formula	system	theory	Si-O distance (bond to the leaving group) [Å]	magnitude of the imaginary frequency [cm-1]
fourth transition state in the aqueous cleavage of the Si-O bond of Si(NH2)3-OSiH3 (a cluster model of silicon oxynitride) by H3PO4 with H3O⁺	3 further explicit waters, etchant at 1 mol/L, its parts already together, associative path; at this point: Si-O breaks and H transfer	B3LYP-D4/C-PCM	2.528	102